Computed values

We ran transition-state theory on ωB97M-V//r2SCAN+rVV10 on bis(ethylcyclopentadienyl)ruthenium adsorbed on a full inhibitor layer of 1,2,4-triazole (bound by triazole + NH2* → C2H2N3* + NH3; 3.4 per nm²) on amorphous Si3N4 film surface with NH2 and NH site densities of 4.3 and 4.3 nm⁻², respectively (1.16 nm² cell) (remark: not checked against measurements; one patch of a glass that a learned potential made; the slab has a lower form; with estimated vibrations) and found that its Arrhenius activation energy of molecular desorption (250 °C) is 0.90 eV, its log10 of the rate constant of molecular desorption in s⁻¹ (150 °C) is 7.5, its log10 of the rate constant of molecular desorption in s⁻¹ (250 °C) is 9.6 and its log10 of the rate constant of molecular desorption in s⁻¹ (350 °C) is 11.0.